Calculated properties

Within r2SCAN, the (10-10) surface of Mn5Ge3 in P63/mcm (ending in Ge over Mn) is found to have a surface relaxation Δz of the outer Ge atoms (relative to the slab center, outward positive) of 0.20 Å.